First-principles data

PET-OMat-S (machine-learned potential) predicts that ScInN2 [Pmmn] has a Hill-averaged shear modulus GH of 100.9 GPa, a VRH-averaged elastic modulus E of 254.4 GPa, a Poisson's ratio (Hill) of 0.261, a longitudinal sound velocity vl (polycrystalline) of 7.009 km s⁻¹, an isotropic aggregate VS of 3.986 km s⁻¹ and a Debye temperature from elastic wave velocities of 571.8 K.
PET-MAD-S 1.6 (machine-learned potential) gives In3B2As5 [I-4m2] a Hill-averaged shear modulus GH of 40.35 GPa, a VRH-averaged elastic modulus E of 103.0 GPa, an elastic stiffness constant C11 of 127.4 GPa, an elastic stiffness constant C12 of 40.37 GPa, an elastic stiffness constant C13 of 54.29 GPa and an elastic stiffness constant C33 of 141.2 GPa.
PET-OMAD-S (machine-learned potential) predicts that ZrAgAl [P-6m2] has a Hill-averaged shear modulus GH of 45.39 GPa, a VRH-averaged elastic modulus E of 118.9 GPa, an elastic stiffness constant C11 of 190.2 GPa, an elastic stiffness constant C12 of 72.00 GPa, an elastic stiffness constant C13 of 86.02 GPa and an elastic stiffness constant C33 of 105.5 GPa.
SevenNet-0 (machine-learned potential) gives W6AlGa2C3 [Cm] a Hill-averaged shear modulus GH of 49.29 GPa, a VRH-averaged elastic modulus E of 136.2 GPa, a Γ-point frequency of the computational cell's topmost phonon branch of 632.0 cm⁻¹, an energy relative to the composition-weighted average of W2GaC and W2AlC in their R3m forms of 0.129 meV per atom, a Poisson's ratio (Hill) of 0.382 and a longitudinal sound velocity vl (polycrystalline) of 4.366 km s⁻¹.
PET-OMAD-S (machine-learned potential) gives Ag2CdSnS2Se2 [Fmm2] a Hill-averaged shear modulus GH of 14.67 GPa, a VRH-averaged elastic modulus E of 40.40 GPa, a Poisson's ratio (Hill) of 0.377, a longitudinal sound velocity vl (polycrystalline) of 3.685 km s⁻¹, an isotropic aggregate VS of 1.638 km s⁻¹ and a Debye temperature from elastic wave velocities of 187.2 K.
PET-OMAD-S (machine-learned potential) gives Rb2Sb2STe3 [P1] a Hill-averaged shear modulus GH of 5.90 GPa, a VRH-averaged elastic modulus E of 15.28 GPa, a Γ-point frequency of the computational cell's topmost phonon branch of 327.1 cm⁻¹, a Poisson's ratio (Hill) of 0.296, a longitudinal sound velocity vl (polycrystalline) of 2.128 km s⁻¹ and an isotropic aggregate VS of 1.146 km s⁻¹.
PET-MAD-S 1.6 (machine-learned potential) gives Ge5Sn3C6 [Cm] a Hill-averaged shear modulus GH of 38.32 GPa, a VRH-averaged elastic modulus E of 96.15 GPa, a Poisson's ratio (Hill) of 0.255, a longitudinal sound velocity vl (polycrystalline) of 4.471 km s⁻¹, an isotropic aggregate VS of 2.565 km s⁻¹ and a Debye temperature from elastic wave velocities of 335.8 K.
PET-OMAD-S+D3(BJ) (machine-learned potential) gives BeZn4S5 [I-4m2] a Hill-averaged shear modulus GH of 38.46 GPa, a VRH-averaged elastic modulus E of 100.3 GPa, an elastic stiffness constant C11 of 144.5 GPa, an elastic stiffness constant C12 of 38.88 GPa, an elastic stiffness constant C13 of 69.51 GPa and an elastic stiffness constant C33 of 120.3 GPa.